DFT results

scalar-relativistic MP2 gives an isolated Rh⁰–W⁰ atom pair (state: lowest found, energy reference: free atoms) (remark: not checked against measurements; lacks spin-orbit coupling, which matters here; far from CCSD(T), as second order isn't enough) an interaction energy (1.5 Å apart) of 10.52 eV, an interaction energy (1.6 Å apart) of 2.787 eV and an interaction energy (1.8 Å apart) of -4.114 eV.

scalar-relativistic r2SCAN predicts that an isolated Pt⁰–Hg⁰ atom pair (state: lowest found, energy reference: free atoms) (remark: not checked against measurements; lacks spin-orbit coupling, which matters here) has an interaction energy (1.2 Å apart) of 150.0 eV, an interaction energy (1.3 Å apart) of 97.43 eV, an interaction energy (1.4 Å apart) of 62.79 eV, an interaction energy (1.5 Å apart) of 40.18 eV, an interaction energy (1.6 Å apart) of 25.36 eV and an interaction energy (1.8 Å apart) of 9.262 eV.

scalar-relativistic r2SCAN gives an isolated Ga⁰–Ge⁰ atom pair (state: lowest found, energy reference: free atoms) (remark: not checked against measurements) an interaction energy (0.25 Å apart) of 10109.6 eV, an interaction energy (0.3 Å apart) of 6670.6 eV, an interaction energy (0.35 Å apart) of 4404.9 eV, an interaction energy (0.4 Å apart) of 3006.8 eV, an interaction energy (0.45 Å apart) of 2139.5 eV and an interaction energy (0.5 Å apart) of 1564.4 eV.

scalar-relativistic CCSD(T) gives an isolated Co⁰–Cu⁰ atom pair (state: lowest found, energy reference: free atoms) (remark: not checked against measurements; less sure, as one determinant describes the pair poorly) an interaction energy (0.8 Å apart) of 217.7 eV, an interaction energy (0.9 Å apart) of 132.5 eV, an interaction energy (1 Å apart) of 80.20 eV and an interaction energy (1.4 Å apart) of 11.48 eV.

scalar-relativistic Hartree-Fock predicts that an isolated S⁰–Pb⁰ atom pair (state: lowest found, energy reference: free atoms) (remark: not checked against measurements; lacks spin-orbit coupling, which matters here) has an interaction energy (1 Å apart) of 158.4 eV, an interaction energy (1.1 Å apart) of 104.3 eV, an interaction energy (1.2 Å apart) of 69.57 eV, an interaction energy (1.3 Å apart) of 46.38 eV, an interaction energy (1.4 Å apart) of 30.42 eV and an interaction energy (1.5 Å apart) of 19.31 eV.

scalar-relativistic CCSD(T) predicts that an isolated Y⁰–Sn⁰ atom pair (state: lowest found, energy reference: free atoms) (remark: not checked against measurements) has an interaction energy (0.4 Å apart) of 5427.7 eV, an interaction energy (0.45 Å apart) of 3852.6 eV, an interaction energy (0.5 Å apart) of 2832.6 eV, an interaction energy (0.6 Å apart) of 1639.5 eV, an interaction energy (0.7 Å apart) of 982.3 eV and an interaction energy (0.8 Å apart) of 588.5 eV.

scalar-relativistic CCSD(T) predicts that an isolated H⁰–Ba⁰ atom pair (state: lowest found, energy reference: free atoms) (remark: not checked against measurements; less sure, as one determinant describes the pair poorly) has an interaction energy (0.15 Å apart) of 1920.8 eV, an interaction energy (0.25 Å apart) of 746.4 eV and an interaction energy (0.3 Å apart) of 503.3 eV.

scalar-relativistic MP2 predicts that an isolated K⁰–In⁰ atom pair (state: lowest found, energy reference: free atoms) (remark: not checked against measurements) has an interaction energy (1.3 Å apart) of 48.42 eV, an interaction energy (1.4 Å apart) of 33.87 eV, an interaction energy (1.5 Å apart) of 23.85 eV, an interaction energy (1.6 Å apart) of 16.92 eV, an interaction energy (1.8 Å apart) of 8.712 eV and an interaction energy (2 Å apart) of 4.542 eV.

scalar-relativistic ωB97M-V predicts that an isolated F⁰–Xe⁰ atom pair (state: lowest found, energy reference: free atoms) (remark: not checked against measurements) has an interaction energy (0.5 Å apart) of 951.7 eV, an interaction energy (0.6 Å apart) of 547.0 eV, an interaction energy (0.7 Å apart) of 336.4 eV, an interaction energy (0.8 Å apart) of 212.4 eV, an interaction energy (0.9 Å apart) of 131.6 eV and an interaction energy (1 Å apart) of 80.30 eV.

scalar-relativistic ωB97M-V predicts that an isolated S⁰–Mn⁰ atom pair (state: lowest found, energy reference: free atoms) (remark: not checked against measurements) has an interaction energy (0.2 Å apart) of 7684.6 eV, an interaction energy (0.25 Å apart) of 4896.9 eV, an interaction energy (0.3 Å apart) of 3206.0 eV, an interaction energy (0.35 Å apart) of 2180.2 eV, an interaction energy (0.4 Å apart) of 1531.9 eV and an interaction energy (0.45 Å apart) of 1103.2 eV.

scalar-relativistic LDA gives an isolated pair of neutral Fe and Tl atoms (lowest electronic state found, relative to the separate atoms) (remark: not checked against measurements) an interaction energy (0.35 Å apart) of 7537.5 eV, an interaction energy (0.4 Å apart) of 5130.8 eV, an interaction energy (0.45 Å apart) of 3618.8 eV, an interaction energy (0.5 Å apart) of 2617.4 eV, an interaction energy (0.6 Å apart) of 1405.6 eV and an interaction energy (0.7 Å apart) of 779.2 eV.

scalar-relativistic CCSD(T) predicts that an isolated Rh⁰–Lu⁰ atom pair (state: lowest found, energy reference: free atoms) (remark: not checked against measurements) has an interaction energy (0.5 Å apart) of 3542.0 eV, an interaction energy (1.8 Å apart) of -2.274 eV and an interaction energy (2 Å apart) of -4.517 eV.

scalar-relativistic PBE0 gives an isolated He⁰–Y⁰ atom pair (state: lowest found, energy reference: free atoms) (remark: not checked against measurements) an interaction energy (2.2 Å apart) of 0.374 eV, an interaction energy (2.4 Å apart) of 0.271 eV, an interaction energy (2.6 Å apart) of 0.199 eV, an interaction energy (2.8 Å apart) of 0.144 eV, an interaction energy (3 Å apart) of 0.100 eV and an interaction energy (3.25 Å apart) of 0.059 eV.

scalar-relativistic PBE0 gives an isolated pair of neutral O and Cd atoms (lowest electronic state found, relative to the separate atoms) (remark: not checked against measurements) an interaction energy (1.1 Å apart) of 33.37 eV, an interaction energy (1.2 Å apart) of 19.85 eV, an interaction energy (1.3 Å apart) of 11.32 eV, an interaction energy (1.4 Å apart) of 5.999 eV, an interaction energy (1.5 Å apart) of 2.756 eV and an interaction energy (1.6 Å apart) of 0.875 eV.

scalar-relativistic ωB97M-V predicts that an isolated pair of neutral C and Pd atoms (lowest electronic state found, relative to the separate atoms) (remark: not checked against measurements) has an interaction energy (0.45 Å apart) of 771.4 eV, an interaction energy (0.5 Å apart) of 575.8 eV, an interaction energy (0.6 Å apart) of 326.8 eV, an interaction energy (0.7 Å apart) of 180.2 eV, an interaction energy (0.8 Å apart) of 99.02 eV and an interaction energy (0.9 Å apart) of 54.45 eV.

scalar-relativistic LDA gives an isolated Co⁰–Ba⁰ atom pair (state: lowest found, energy reference: free atoms) (remark: not checked against measurements) an interaction energy (0.7 Å apart) of 678.3 eV, an interaction energy (0.8 Å apart) of 401.3 eV, an interaction energy (0.9 Å apart) of 235.9 eV, an interaction energy (1 Å apart) of 139.2 eV, an interaction energy (1.1 Å apart) of 82.63 eV and an interaction energy (1.2 Å apart) of 48.93 eV.

scalar-relativistic r2SCAN gives an isolated Ti⁰–Pb⁰ atom pair (state: lowest found, energy reference: free atoms) (remark: not checked against measurements; r2SCAN's free Ti atom has a configuration that isn't the lowest in CCSD(T); lacks spin-orbit coupling, which matters here) an interaction energy (1.6 Å apart) of 16.95 eV, an interaction energy (1.8 Å apart) of 6.867 eV, an interaction energy (2 Å apart) of 2.152 eV, an interaction energy (2.2 Å apart) of -0.172 eV and an interaction energy (2.4 Å apart) of -1.292 eV.

scalar-relativistic CCSD(T) gives an isolated Ca⁰–Ag⁰ atom pair (state: lowest found, energy reference: free atoms) (remark: not checked against measurements) an interaction energy (0.3 Å apart) of 6514.0 eV, an interaction energy (0.35 Å apart) of 4386.0 eV, an interaction energy (0.4 Å apart) of 3069.6 eV, an interaction energy (0.45 Å apart) of 2220.3 eV, an interaction energy (0.5 Å apart) of 1647.2 eV and an interaction energy (0.6 Å apart) of 959.5 eV.

scalar-relativistic r2SCAN gives an isolated pair of neutral C and Zn atoms (lowest electronic state found, relative to the separate atoms) (remark: not checked against measurements) an interaction energy (0.9 Å apart) of 42.71 eV, an interaction energy (1 Å apart) of 26.81 eV, an interaction energy (1.1 Å apart) of 16.46 eV, an interaction energy (1.2 Å apart) of 9.668 eV, an interaction energy (1.3 Å apart) of 5.235 eV and an interaction energy (1.4 Å apart) of 2.393 eV.

scalar-relativistic r2SCAN predicts that an isolated Mg⁰–Cl⁰ atom pair (state: lowest found, energy reference: free atoms) (remark: not checked against measurements) has an interaction energy (1.5 Å apart) of 5.161 eV, an interaction energy (1.6 Å apart) of 1.784 eV, an interaction energy (1.8 Å apart) of -1.899 eV and an interaction energy (2 Å apart) of -3.291 eV.

scalar-relativistic Hartree-Fock gives an isolated Sr⁰–Mo⁰ atom pair (state: lowest found, energy reference: free atoms) (remark: not checked against measurements) an interaction energy (0.3 Å apart) of 9820.7 eV, an interaction energy (0.4 Å apart) of 4668.7 eV, an interaction energy (0.45 Å apart) of 3347.3 eV, an interaction energy (0.5 Å apart) of 2388.2 eV, an interaction energy (0.6 Å apart) of 1317.0 eV and an interaction energy (0.7 Å apart) of 793.3 eV.

scalar-relativistic ωB97M-V predicts that an isolated N⁰–Ru⁰ atom pair (state: lowest found, energy reference: free atoms) (remark: not checked against measurements) has an interaction energy (0.45 Å apart) of 846.7 eV, an interaction energy (0.5 Å apart) of 628.6 eV, an interaction energy (0.6 Å apart) of 351.8 eV, an interaction energy (0.7 Å apart) of 191.4 eV, an interaction energy (0.8 Å apart) of 102.3 eV and an interaction energy (0.9 Å apart) of 53.67 eV.

scalar-relativistic MP2 gives an isolated Be⁰–Mg⁰ atom pair (state: lowest found, energy reference: free atoms) (remark: not checked against measurements) an interaction energy (0.25 Å apart) of 783.3 eV, an interaction energy (0.3 Å apart) of 560.5 eV, an interaction energy (0.35 Å apart) of 415.8 eV, an interaction energy (0.4 Å apart) of 309.3 eV, an interaction energy (0.45 Å apart) of 231.2 eV and an interaction energy (0.5 Å apart) of 174.1 eV.

scalar-relativistic ωB97M-V gives an isolated Na⁰–Al⁰ atom pair (state: lowest found, energy reference: free atoms) (remark: not checked against measurements) an interaction energy (0.1 Å apart) of 10698.4 eV, an interaction energy (0.125 Å apart) of 7515.5 eV, an interaction energy (0.15 Å apart) of 5558.2 eV, an interaction energy (0.2 Å apart) of 3323.2 eV, an interaction energy (0.25 Å apart) of 2110.4 eV and an interaction energy (0.3 Å apart) of 1397.5 eV.